PBEsol+D3 run on arsenic tritelluride [C2/m], 2D sheet, 4-layer finished: VBM depth below vacuum = 4.7 eV
r2SCAN run on Ga3As2Sb [Imm2], (010) surface, 18.6 Å film finished: VBM depth below vacuum = 4.7 eV
LAK run on rutile-type zirconium dioxide, (001) face, t_film = 4.9 Å finished: VBM depth below vacuum = 5.0 eV
AM05 run on SnK2Te3 [Cmce], (001) face, t_film = 13.3 Å finished: VBM depth below vacuum = 5.0 eV
r²SCAN+D3(BJ)-ATM run on chalcopyrite copper aluminum diselenide, (110) face, t_film = 6.0 Å finished: VBM depth below vacuum = 5.7 eV
PBEsol+D3(BJ) run on SnSSe [C2/m], 2D sheet, 2-layer finished: VBM depth below vacuum = 6.2 eV
PBE run on SnSi2O6 [C2/c], (001) face, t_film = 10.2 Å finished: VBM depth below vacuum = 7.3 eV
PBEsol run on Sn2TiS6 [C2/m], 2D sheet, 2-layer finished: VBM depth below vacuum = 6.4 eV
r²SCAN+D4 run on rhombohedral LaAlO3 [R-3c], (11-20) surface, 5.4 Å film finished: VBM depth below vacuum = 5.9 eV
AM05 run on Ga3AsSb2 [I-4m2], (100) face, t_film = 8.4 Å finished: VBM depth below vacuum = 4.4 eV
PBEsol run on argutite (germania), (101) face, t_film = 7.3 Å finished: VBM depth below vacuum = 7.4 eV
PBEsol run on gamma-yttrium pyrosilicate [P21/c], (010) face, t_film = 16.2 Å finished: VBM depth below vacuum = 6.5 eV